Simulation summary

| Formula | Case | Functional | Remark | Isotropic hyperfine coupling constant of ¹⁷⁷Hf [MHz] | ¹⁷⁷Hf anisotropic hyperfine parameter b (A∥ = a + 2b) [MHz] |
|---|---|---|---|---|---|
| ferroelectric orthorhombic HfO2 | silicon–yttrium complex (Si_Hf–Y_Hf), charge 0, spin 1/2, about C1 symmetry, nucleus: Hf with 7 O at 2.08 to 2.34 Å, 3.38 Å from the atom with the most spin | r²SCAN on HSE06 geometries | a lower, rearranged state exists; the electron may be partly the host's own; the isotropic part lacks core polarization | -12.4 | 0.34 |